Computed values

ScGaAl6 (space group Cmmm, #65) was studied in DFT-r2SCAN, where its electrons per atom (filled shells, Sc 3d) equals 2.2, its band centre from the Fermi level (filled shells, Sc 3d) equals -1.99 eV, its electrons per atom (filled shells, Ga 4s) equals 1.1, its band centre from the Fermi level (filled shells, Ga 4s) equals -6.26 eV, its electrons per atom (filled shells, Ga 4p) equals 2.2 and its band centre from the Fermi level (filled shells, Ga 4p) equals -4.04 eV. Y8CuAs3Te4 (space group R-3m, #166) was studied in r2SCAN+rVV10, where its electrons per atom (filled shells, Y 4d) equals 2.1, its electrons per atom (filled shells, Cu 3d) equals 9.7, its band centre from the Fermi level (filled shells, Cu 3d) equals -3.24 eV, its electrons per atom (filled shells, As 4s) equals 1.5, its band centre from the Fermi level (filled shells, As 4s) equals -11.24 eV and its electrons per atom (filled shells, As 4p) equals 4.0. Within DFT-r2SCAN, Y3Ag3TiS8 (space group R-3m, #166) is found to have an electrons per atom (filled shells, Ag 4d) of 9.9, a band centre from the valence band top (filled shells, Ag 4d) of -2.88 eV, an electrons per atom (filled shells, Y 4d) of 1.8, an electrons per atom (filled shells, Ti 3d) of 2.5, a band centre from the valence band top (filled shells, Ti 3d) of -3.08 eV and an electrons per atom (filled shells, S 3p) of 4.8. Within DFT-r2SCAN, RaCdF4 (space group Cmc21, #36) is found to have an electrons per atom (filled shells, Cd 4d) of 9.9, a band centre from the valence band top (filled shells, Cd 4d) of -4.96 eV, an electrons per atom (filled shells, F 2p) of 5.8 and a band centre from the valence band top (filled shells, F 2p) of -1.63 eV. CsRu(SO4)2 (space group R-3) was studied in DFT-r2SCAN, where its electrons per atom (filled shells, O 2p) equals 4.9 and its band centre from the valence band top (filled shells, O 2p) equals -4.88 eV. La2NiAu (space group Pmc21, #26) was studied in DFT-r2SCAN, where its electrons per atom (filled shells, Au 5d) equals 9.5 and its band centre from the Fermi level (filled shells, Au 5d) equals -5.25 eV. LiCeO2 (space group P21/c) was studied in r2SCAN+U, where its electrons per atom (filled shells, Ce 5d) equals 1.3, its band centre from the valence band top (filled shells, Ce 5d) equals -4.77 eV, its electrons per atom (filled shells, Ce 4f) equals 1.2, its band centre from the valence band top (filled shells, Ce 4f) equals -0.52 eV, its electrons per atom (filled shells, O 2p) equals 4.9 and its band centre from the valence band top (filled shells, O 2p) equals -4.19 eV. CaCuTeO5 (space group C2/c) was studied in r2SCAN+U, where its electrons per atom (filled shells, O 2p) equals 5.1 and its band centre from the valence band top (filled shells, O 2p) equals -2.58 eV. Within DFT-r2SCAN, RhZn6 (space group Cmmm, #65) is found to have an electrons per atom (filled shells, Rh 4d) of 8.9, a band centre from the Fermi level (filled shells, Rh 4d) of -2.55 eV, an electrons per atom (filled shells, Zn 3d) of 10 and a band centre from the Fermi level (filled shells, Zn 3d) of -7.56 eV. Within r2SCAN+rVV10, InSn2Bi (space group I4/mmm) is found to have an electrons per atom (filled shells, In 5s) of 1.3, a band centre from the Fermi level (filled shells, In 5s) of -5.17 eV, an electrons per atom (filled shells, In 5p) of 1.9, a band centre from the Fermi level (filled shells, In 5p) of -3.42 eV, an electrons per atom (filled shells, Sn 5s) of 1.5 and a band centre from the Fermi level (filled shells, Sn 5s) of -6.89 eV. Within DFT-r2SCAN, Mn3Zn2N (space group P4132) is found to have an electrons per atom (filled shells, Mn 3d) of 5.7, a band centre from the Fermi level (filled shells, Mn 3d) of -2.96 eV, an electrons per atom (filled shells, Zn 3d) of 10, a band centre from the Fermi level (filled shells, Zn 3d) of -7.80 eV, an electrons per atom (filled shells, N 2p) of 4.4 and a band centre from the Fermi level (filled shells, N 2p) of -5.72 eV. Within DFT-r2SCAN, ScHf2NbCo8 (space group R3m) is found to have an electrons per atom (filled shells, Sc 3d) of 2.0, a band centre from the Fermi level (filled shells, Sc 3d) of -2.34 eV, an electrons per atom (filled shells, Hf 5d) of 3.2, a band centre from the Fermi level (filled shells, Hf 5d) of -2.76 eV, an electrons per atom (filled shells, Nb 4d) of 4.4 and a band centre from the Fermi level (filled shells, Nb 4d) of -2.62 eV. Mg5In6 (space group C2/m) was studied in DFT-r2SCAN, where its electrons per atom (filled shells, In 5s) equals 1.4, its band centre from the Fermi level (filled shells, In 5s) equals -5.21 eV, its electrons per atom (filled shells, In 5p) equals 2.5 and its band centre from the Fermi level (filled shells, In 5p) equals -2.99 eV. Zr3Si (space group Pnma) was studied in DFT-r2SCAN, where its electrons per atom (filled shells, Zr 4d) equals 3.1, its band centre from the Fermi level (filled shells, Zr 4d) equals -1.41 eV, its electrons per atom (filled shells, Si 3p) equals 3.1 and its band centre from the Fermi level (filled shells, Si 3p) equals -2.63 eV. Within DFT-r2SCAN, SrCu2Ga2 (space group I4/mmm) is found to have an electrons per atom (filled shells, Cu 3d) of 9.7, a band centre from the Fermi level (filled shells, Cu 3d) of -3.16 eV, an electrons per atom (filled shells, Ga 4s) of 1.4, a band centre from the Fermi level (filled shells, Ga 4s) of -6.10 eV, an electrons per atom (filled shells, Ga 4p) of 2.5 and a band centre from the Fermi level (filled shells, Ga 4p) of -2.77 eV. Mn3N4 (space group Pnma, #62) was studied in DFT-r2SCAN, where its electrons per atom (filled shells, Mn 3d) equals 5.1, its band centre from the Fermi level (filled shells, Mn 3d) equals -3.77 eV, its electrons per atom (filled shells, N 2p) equals 4.1 and its band centre from the Fermi level (filled shells, N 2p) equals -4.34 eV. Tl2BaNbCl8 (space group P2/m, #10) was studied in r2SCAN+rVV10, where its electrons per atom (filled shells, Cl 3p) equals 5.5 and its band centre from the valence band top (filled shells, Cl 3p) equals -3.44 eV. Within r2SCAN+rVV10, K2Ag2Te3 (space group Cmcm, #63) is found to have an electrons per atom (filled shells, K 3p) of 6.0, a band centre from the Fermi level (filled shells, K 3p) of -14.66 eV, an electrons per atom (filled shells, Ag 4d) of 9.9, a band centre from the Fermi level (filled shells, Ag 4d) of -4.36 eV, an electrons per atom (filled shells, Te 5s) of 1.8 and a band centre from the Fermi level (filled shells, Te 5s) of -11.22 eV. PbLuCuSe3 (space group Cmcm, #63) was studied in DFT-r2SCAN, where its electrons per atom (filled shells, Pb 6s) equals 2.0, its band centre from the valence band top (filled shells, Pb 6s) equals -7.88 eV, its electrons per atom (filled shells, Pb 6p) equals 1.5, its electrons per atom (filled shells, Lu 5d) equals 2.0, its electrons per atom (filled shells, Lu 4f) equals 14 and its band centre from the valence band top (filled shells, Lu 4f) equals -4.94 eV. Sr4Rh2CuZn (space group P-6m2, #187) was studied in r2SCAN+rVV10, where its electrons per atom (filled shells, Rh 4d) equals 9.0, its band centre from the Fermi level (filled shells, Rh 4d) equals -1.90 eV, its electrons per atom (filled shells, Cu 3d) equals 9.8, its band centre from the Fermi level (filled shells, Cu 3d) equals -2.96 eV, its electrons per atom (filled shells, Zn 3d) equals 10 and its band centre from the Fermi level (filled shells, Zn 3d) equals -7.27 eV. ordered In0.625Ga0.375 (space group Cmmm, #65) was studied in DFT-r2SCAN, where its electrons per atom (filled shells, Ga 4p) equals 1.8 and its band centre from the Fermi level (filled shells, Ga 4p) equals -4.15 eV. Within r2SCAN+rVV10, Sr2LaNpP4 (space group P2/m, #10) is found to have an electrons per atom (filled shells, La 5d) of 2.0, an electrons per atom (filled shells, La 4f) of 0.2, a band centre from the Fermi level (filled shells, La 4f) of -1.15 eV, an electrons per atom (filled shells, Np 6d) of 2.6, an electrons per atom (filled shells, Np 5f) of 3.9 and a band centre from the Fermi level (filled shells, Np 5f) of -1.22 eV. Within DFT-r2SCAN, CuAgGa (space group P4/nmm, #129) is found to have an electrons per atom (filled shells, Cu 3d) of 9.7, a band centre from the Fermi level (filled shells, Cu 3d) of -3.60 eV, an electrons per atom (filled shells, Ag 4d) of 9.8, a band centre from the Fermi level (filled shells, Ag 4d) of -5.20 eV, an electrons per atom (filled shells, Ga 4s) of 1.3 and a band centre from the Fermi level (filled shells, Ga 4s) of -6.88 eV. Cs2DyLuS4 (space group P-3m1, #164) was studied in r2SCAN+rVV10, where its electrons per atom (filled shells, Cs 5p) equals 5.9, its band centre from the valence band top (filled shells, Cs 5p) equals -8.07 eV, its electrons per atom (filled shells, Dy 5d) equals 1.8, its electrons per atom (filled shells, Lu 5d) equals 1.8, its electrons per atom (filled shells, Lu 4f) equals 14 and its band centre from the valence band top (filled shells, Lu 4f) equals -3.56 eV.